ZrHF⁺ formation from gaseous ZrH₂F⁺ by neutral loss of H / ωB97M-V//ωB97X-D3(BJ) (remark: not checked against measurements) / D(0 K) 2.61 eV
ZrCp(NMe2)3 adsorbed on bare AlN(10-10), coverage 0.59 per nm², reacted: split into ZrC9H17N2 (on Al and N) and C2H6N (on Al), 1 Zr-N bond opened / RPBE-D3//r2SCAN+rVV10 (remark: not checked against measurements; other products may be lower) / ΔE_ads, reactive, from the gas phase (exothermic < 0) -4.82 eV
amorphous mixed oxide of indium, gallium and zinc in the atomic proportions 5:1:3, Zn atom (neighbours O at 1.91, 1.98, 1.98 and 1.99 Å; nearest metal In at 2.86 Å), pristine, quenched model 1 / r2SCAN (remark: not checked against measurements; a learned potential made the glass) / Zn 1s binding energy shift in the initial-state approximation, relative to the Zn mean in the pristine film -0.33 eV
bare a-InGaZnO₄, C atom (bonded to H, 2 C and Hf; one of 5 alike) of intact adsorbed HfCp(NMe2)3, at a coverage of 0.86/nm² / r2SCAN+rVV10 (remark: one small patch, and a learned potential made the glass) / C–H bond length 1.08 Å / length of the C–C bond 1.41 Å / C–Hf bond length 2.53 Å / vertical position with respect to the top non-H surface atom prior to adsorption 2.7 Å
SiH₂Cl₂ adsorbed on the Ni/Si-terminated (111) surface of NiSi at an acetylacetonate precoverage of 1.9 nm⁻², 1.54 nm² cell, acac: acetylacetonate / rev-vdW-DF2 (remark: this method missed its lab check on clean surfaces; the clean surface's cell may differ in width; it binds differently on the clean surface) / change in adsorption energy relative to the clean surface (positive = weaker binding) -0.12 eV
oxygen vacancy (V_O) close to the interface between amorphous HfO₂ and amorphous Al₂O₃, 0.5 Å from interface 2 in a-HfO₂, coordinated by 1 Al and 3 Hf / r2SCAN (remark: one site in one model; a metastable level in HSE06; the same calculation in HSE06 missed its lab check) / defect level (+1/0) above EV of a-HfO₂ 2.73 eV / defect level (0/-1) above EV of a-HfO₂ 3.91 eV
(111) surface of silicon with every outermost atom terminated by a single hydrogen atom, etch step (*Si)SiHCl2 + HF(g) → *SiH + SiHCl2F(g) (HF breaking the last Si-Si back bond), cell area 1.15 nm² / RPBE//r2SCAN+rVV10 (remark: r2SCAN+rVV10 missed its lab check on barriers) / reaction barrier measured from the adsorbed initial state 1.57 eV / saddle-point energy relative to the separated-reactant asymptote 1.55 eV / reverse activation energy relative to the adsorbed products 2.81 eV
multilayer MoS₂ (N = 4) in the AbA–CaC–AbA–BaB stacking arrangement, atomic planes listed from the bottom, A/B/C for anions and a/b/c for cations / optB86b-vdW (remark: not checked against measurements) / average electrostatic potential at the atoms of layer 2 relative to those of layer 1 (layers numbered from the bottom) 65.5 mV / average electrostatic potential at the atoms of layer 3 relative to those of layer 2 (layers numbered from the bottom) -58.3 mV / average electrostatic potential at the atoms of layer 4 relative to those of layer 3 (layers numbered from the bottom) -9.2 mV
(101)-oriented α-cristobalite SiO₂ with a single-silanol surface concentration of 4.9 × 10¹⁴ cm⁻², surface O atom (bonded to Si, and to Mo of the adsorbate; 0.3 Å below the adsorbate-free surface's top heavy atom) beside the adsorbed product of the step O-Mo(NtBu)2(NMe2)* → O-MoH(NtBu)2* + MeN=CH2 (earlier: Mo(NtBu)2(NMe2)2 binds at O-H and loses NMe2 as HNMe2), at a coverage of 0.61/nm² / PBEsol ΔSCF on r2SCAN+rVV10 geometries (remark: its lab check passed, but had no case like this; the product may have lower forms) / BE(O 1s) relative to E_vac of the surface prior to adsorption (single-line experimental calibration) 536.59 eV / O 1s CLS relative to the substrate component -1.35 eV
H₂ on CsCl-type RuSi(110) terminated by both Ru and Si / rev-vdW-DF2 (remark: this method missed its lab check) / energy of adsorption (negative = exothermic) -0.35 eV
the gas-phase dissociative electron attachment e⁻ + BHFCl → BHCl⁻ + F / CCSD(T)//ωB97X-D3(BJ) (remark: not checked against measurements) / reaction threshold energy from thermochemistry at 0 K 6.49 eV
O vacancy with added 2 F near the interface of orthorhombic Hf0.5Zr0.5O2(100) on amorphous SiO2, within orthorhombic-phase Hf₀.₅Zr₀.₅O₂ at a distance of 0.3 Å from interface 1 / HISS (remark: one site in one model; the defect moves or rebonds away from this site; the same calculation in HSE06 missed its lab check) / position of the +2/+1 level above the valence-band top of orthorhombic Hf₀.₅Zr₀.₅O₂ 1.67 eV